Calculated properties

Crystal & Symmetry & Method & Volume [Å³/atom] \\
\hline
Sr$_2$ZrTiO$_6$ & #225 & DFT (PBEsol) & 13 \\